Computed values

Within DD-PBE0 on HSE06 geometries, Zr at the Al position in α-aluminum(III) oxide (charge -1, spin 1, about C3 symmetry, nucleus: O with 3 Al at 1.81 to 1.97 Å and 1 Zr at 2.23 Å, 2.23 Å from the atom with the most spin, mean of 3 alike) is found to have an a_iso(¹⁷O) of -1.75 MHz, a ¹⁷O dipolar hyperfine coupling T (A∥ = a_iso + 2T) of -1.04 MHz, a ¹⁷O quadrupolar coupling constant C_Q of 2.89 MHz and a net spin within the atom's Voronoi cell of 0.048 electrons.
Within PBEsol on HSE06 geometries, As at the Si position next to P at the Si position in alpha-quartz silicon(IV) oxide (charge -1, spin 1/2, about C1 symmetry, nucleus: O with 1 Si at 1.57 Å and 1 As at 1.93 Å, 1.93 Å from the atom with the most spin) (remark: this charge is never the stable one) is found to have an a_iso(¹⁷O) of -16.3 MHz, a ¹⁷O dipolar hyperfine coupling T (A∥ = a_iso + 2T) of -10.0 MHz, a ¹⁷O quadrupolar coupling constant C_Q of -3.09 MHz and a net spin within the atom's Voronoi cell of 0.072 electrons.
Within HSE06, a Co interstitial in monoclinic hafnium(IV) oxide (charge +3, spin 1, about Ci symmetry, nucleus: O with 1 Co at 1.82 Å and 3 Hf at 2.18 to 2.24 Å, 1.82 Å from the atom with the most spin, mean of 2 alike) is found to have an a_iso(¹⁷O) of -3.61 MHz, a ¹⁷O dipolar hyperfine coupling T (A∥ = a_iso + 2T) of -4.98 MHz, a ¹⁷O quadrupolar coupling constant C_Q of -4.74 MHz, an asymmetry parameter η of 0.06, a net spin within the atom's Voronoi cell of 0.015 electrons and a s-projected spin magnetization within the atom's PAW sphere of 0.001 electrons.